Computed values

At the r²SCAN-D4/SMD//B3LYP-D4 level, the OH⁻-induced splitting of the Si–N bond of the water-solvated silicon nitride cluster Si(NH2)2F-NHSiH3 (no further explicit waters, etchant at 1 mol/L, associative path) (remark: this method missed its lab check; with so few waters the separated reactants lie too high, so the etchant seems too reactive) shows a relative Gibbs energy of the pre-reactive complex (25 °C, separated reactants as zero) of -6.8 kJ mol⁻¹, an activation free energy from the separated reactants to the first transition state (Si–O bond formation) at 25 °C of 30.0 kJ mol⁻¹, a free energy of the adduct intermediate relative to the isolated reactants at 25 °C of -47.4 kJ mol⁻¹, a Gibbs free energy of TS2 (Si–N bond cleavage with H transfer) relative to the separated reactants at 25 °C of 17.7 kJ mol⁻¹ and a Gibbs free energy of the product complex relative to the separated reactants at 25 °C of -60.6 kJ mol⁻¹.

At the ωB97M-V/SMD//B3LYP-D4 level, the aqueous cleavage of the Si-O bond of Si(OH)3-OGe(OH)3 (a cluster model of SiGe's oxide) by HF (3 further explicit waters, etchant at 1 mol/L, associative path) (remark: this method missed its lab check) shows a gas-phase electronic energy term in the Gibbs free energy barrier ΔG‡ at 25 °C of -44.7 kJ mol⁻¹, an implicit solvation term in ΔG‡ (25 °C) of 23.4 kJ mol⁻¹, a ΔZPVE term in ΔG‡ (25 °C) of 11.9 kJ mol⁻¹, a thermal enthalpy contribution to ΔG‡ at 25 °C of -3.6 kJ mol⁻¹ and an entropy correction (-TΔS) to the Gibbs activation energy at 25 °C of 60.9 kJ mol⁻¹.

According to HSE06, a vacancy of Sn in free-standing monolayer SnO (remark: such values missed their lab check) has a (+1/0) thermodynamic transition level above the valence band edge of 0.35 eV, a donor ionization energy (+1/0) of 3.64 eV, a position of the +1/0 defect transition level relative to E_vac of -5.75 eV, an acceptor ionization energy (0/-1) of 1.54 eV, a (0/-1) thermodynamic transition level below the conduction band edge of 2.45 eV and a position of the 0/-1 defect transition level relative to E_vac of -4.56 eV.

According to harmonic transition-state theory on rev-vdW-DF2, splitting of molecularly adsorbed Si2 into 2 Si adatoms on Al/Rh-terminated RhAl(110) (remark: this method missed its lab check on barriers) has a log₁₀(k_−1/s⁻¹), reverse step, per site with θ = 1 for each reacting adsorbate, T = 300 °C of 11.3.